{"formula": "Hf3ZrTi2Ag6", "sg": "Cmm2", "xc": "DFT (r2SCAN)", "calculated bandgap [eV]": 0.0}
{"formula": "Sr2Cu2SSeF2", "sg": "P4mm", "xc": "DSH", "calculated bandgap [eV]": 3.4}